When niobium incorporated on the zirconium sublattice paired with an oxygen self-interstitial in m-zirconium dioxide (charge 0, spin 1/2, about C1 symmetry, nucleus: Nb with 7 O at 1.92 to 2.39 Å, part of the defect, 3.72 Å from the atom with the most spin) is calculated with DD-PBE0 on HSE06 geometries (remark: transition-metal guests' couplings missed their lab check; this charge is never the stable one), the isotropic ⁹³Nb hyperfine coupling a is -0.01 MHz and the axial ⁹³Nb hyperfine coupling b (A∥ = a + 2b) is 0.34 MHz.